amorphous-phase InGaZnO4, reaction In-O + H2 → In-H + H-O of one molecule with one In-O bond, at one 2.18 Å bond picked as typical, with the attacked In bonded to 5 O, and the leaving O to 1 Ga, 1 Zn and 1 In at angles of 114° and 126° to the bond | r2SCAN+rVV10 (remark: not checked against measurements; a learned potential made the glass; the search is unsure in glasses with a metal) | energy of the molecule beside the bond before it reacts (relative to the free gas and the empty glass): 1.15 eV
added Ni atom in a-Si4O5N2, charge 0, mean over cells | DD-PBE0 on r2SCAN geometries (remark: not checked against measurements; a learned potential made the glass; a saddle is unconfirmed) | barrier to migrate 10 Å from its lowest site: 2.71 eV
HfF4(-111), reaction Hf(OCH3)2* + F* + Si(CH3)3(OCH3)(g) → Hf(OCH3)3* + SiF(CH3)3(g) at a top Hf atom (originally bonded to 6 F), 1.78 nm² cell | rev-vdW-DF2//r2SCAN+rVV10 (remark: not checked against measurements; a state may be metastable) | reaction energy of the ligand's uptake: -0.24 eV
amorphous indium zinc oxide with an atomic In:Zn ratio of 5:1, In atom (bonded to 5 O at 2.10 to 2.17 Å), defect-free, quenched sample 6 | HSE06 on r2SCAN geometries (remark: such values missed their lab check, which had only other elements; a learned potential made the glass) | quadrupole coupling C_Q of ¹¹⁵In: 297 MHz
ZB InP, native phosphorus interstitial, charge +1, Cs symmetry, local vibrational mode: the highest of 7 found about its light atoms | r2SCAN | share of the mode's kinetic energy (on the defect's P): 0.52 | share of the mode's kinetic energy (on a P 2.23 Å from the defect's P, the higher in share of 2 such): 0.24 | share of the mode's kinetic energy (on a P 2.23 Å from the defect's P, the lower in share of 2 such): 0.23 | angle of the motion from a ⟨110⟩ direction (for the defect's P): 0 degrees
pristine (111) facet of bixbyite-phase In2O3, etch step Br2(g) → Br (on 1 O) + Br (on 2 In) (Br2 breaking its Br-Br bond), 1.78 nm² cell | rev-vdW-DF2//r2SCAN+rVV10 (remark: not checked against measurements) | adsorption energy before reaction (negative if bound): -0.80 eV | reaction energy (from the separated reactants to the product): -1.31 eV
O interstitial near the amorphous Al2O3/amorphous InGaZnO4 interface, 5.0 Å into the amorphous Al2O3 from interface 2, bonded to 1 O at charge +2, bonded to 3 Al at charge -2 | HSE06 (remark: one site in one model; its depth differs with its charge; this method missed its lab check) | isotropic O-17 hyperfine coupling of the atom with the most spin (charge state +1): -55.8 MHz
amorphous InGaZnO_x (In/Ga/Zn molar ratio 1/4/1), O atom (bonded to 2 In, 1 Ga and 1 Zn; 2.81 Å from the defect) at interstitial H (charge +1; as a hydroxyl; nearest metals Ga at 2.4 Å, Zn at 2.5 Å, In at 2.6 Å, In at 2.8 Å and Zn at 3.4 Å) | r2SCAN (remark: not checked against measurements; a learned potential made the glass; without the cell's charged background, about 0.2 eV higher per unit of positive charge; with the core hole its sign may differ) | initial-state O 1s binding-energy shift (relative to its element's mean in the defect-free film): 0.32 eV | initial-state O 1s binding-energy shift (relative to the same atom without the defect): 0.29 eV
an extra S atom in amorphous TaN, mean over cells | r2SCAN (remark: not checked against measurements; the glass itself settled at a saddle, which makes this unsure; one hop may have a higher saddle; leaves out a cell with no converged saddle; a learned potential made the glass) | zero-point correction to the activation energy of permeation (from triplet S2 gas): 0.04 eV
bare Si(001) slab with 2×1 surface periodicity, reaction GeH3SiH3(g) → GeH2SiH3* + H* (dissociative adsorption) at facing atoms of two dimer rows (bare Si and bare Si), 2.36 nm² cell | rev-vdW-DF2//r2SCAN+rVV10 (remark: not checked against measurements) | adsorption energy before reaction (negative if bound): -0.71 eV
bare Ir(111), ordered monolayer of the carboxylic acid C5H10O2 (R-COOH → RCOO* + ½ H2, R = butyl), 3.93 molecules per nm², 1 per cell | rev-vdW-DF2 (remark: not checked against measurements; a thicker slab probably binds a little more strongly) | reaction energy per molecule (from the uncoated surface and the gas, negative if favourable): -1.05 eV | reaction energy per area (from the uncoated surface and the gas, negative if favourable): -4.1 eV/nm²
HfO2(-111) (monoclinic, clean surface), C atom (bonded to 3 H and C; one of 6 alike) of intact adsorbed SiH2(NHtBu)2, coverage 0.76 per nm² | r2SCAN+rVV10 (remark: at best metastable, as a reacted form is lower) | bond length C-H: 1.09 Å | bond length C-C: 1.53 Å | height above the adsorbate-free surface's top heavy atom: 2.6 Å
additional O adatom on Mo(321) already carrying 10.8 O atoms/nm², 1.67 nm² cell | optB88-vdW//rev-vdW-DF2 (remark: the same calculation in rev-vdW-DF2 missed its lab check on clean surfaces) | formation energy (against H2O(g) and H2(g)): -1.29 eV
amorphous indium zinc oxide with an atomic In:Zn ratio of 1:5, O atom (bonded to 4 Zn; 3.13 Å from the defect) at an O vacancy (charge +2; the missing O was bonded to 1 In and 2 Zn; nearest metals In at 2.1 Å, Zn at 2.3 Å, Zn at 2.4 Å, Zn at 3.1 Å and Zn at 3.1 Å) | r2SCAN (remark: not checked against measurements; a learned potential made the glass; without the cell's charged background, about 0.2 eV higher per unit of positive charge; with the core hole its sign may differ) | initial-state O 1s binding-energy shift (relative to its element's mean in the defect-free film): 0.03 eV | initial-state O 1s binding-energy shift (relative to the same atom without the defect): 0.25 eV
cubic Y2O3 [Ia-3], Cl on O's site, charge 0, spin 1/2, about C1 symmetry, nucleus: Y with 6 O at 2.24 to 2.38 Å, 3.65 Å from the atom with the most spin | HSE06 | net spin on the atom (in its Voronoi cell): 0.112 electrons | net s spin on the atom (in its PAW sphere): 0.004 electrons | net p spin on the atom (in its PAW sphere): 0.018 electrons | net d spin on the atom (in its PAW sphere): 0.052 electrons | net f spin on the atom (in its PAW sphere): 0.004 electrons
monoclinic ZrO2 [P2_1/c], complex formed by a calcium dopant on a zirconium site and a chlorine dopant on an oxygen site, charge -2, spin 1/2, on the O site with 3 Zr at a mean 2.09 Å, about C1 symmetry, nucleus: Zr with 6 O at 2.05 to 2.29 Å and 1 Cl at 2.47 Å, with the most spin | HSE06 (remark: not checked against measurements) | quadrupole coupling eQVzz/h of ⁹¹Zr: 29.1 MHz | field-gradient asymmetry η: 0.89